{"formula": "CsLiMgS₂", "sg": "No. 12", "xc": "r2SCAN+rVV10", "electron effective mass for density of states calculations [mₑ]": 0.42, "electron effective density of states (Nc) at 300 K [cm^-3]": 6.7e+18, "E_CB2 − E_CB1 [eV]": 0.58, "m_h* [mₑ]": 3.0, "m*_DOS,h [mₑ]": 6.9, "N_V (300 K) [cm^-3]": 4.5e+20}
{"formula": "BaCrF₅", "sg": "No. 19", "xc": "r2SCAN+U", "electron effective mass for density of states calculations [mₑ]": 24, "electron effective density of states (Nc) at 300 K [cm^-3]": 3e+21, "CB1–CB2 separation within the CBM spin channel [eV]": 0.00, "m_h* [mₑ]": 40, "m*_DOS,h [mₑ]": 29, "N_V (300 K) [cm^-3]": 3.8e+21}
{"formula": "C₁₃H₁₆O₄S", "sg": "No. 4", "xc": "r2SCAN+rVV10", "electron effective mass for density of states calculations [mₑ]": 5.2, "electron effective density of states (Nc) at 300 K [cm^-3]": 3e+20, "E_CB2 − E_CB1 [eV]": 0.00, "m_h* [mₑ]": 13, "m*_DOS,h [mₑ]": 10, "N_V (300 K) [cm^-3]": 7.9e+20}
{"formula": "MgNiCl₄", "sg": "No. 74", "xc": "r2SCAN+U", "electron effective mass for density of states calculations [mₑ]": 8.8, "electron effective density of states (Nc) at 300 K [cm^-3]": 6.6e+20, "CB1–CB2 separation within the CBM spin channel [eV]": 0.00, "m_h* [mₑ]": 1.9, "m*_DOS,h [mₑ]": 6.1, "N_V (300 K) [cm^-3]": 3.8e+20}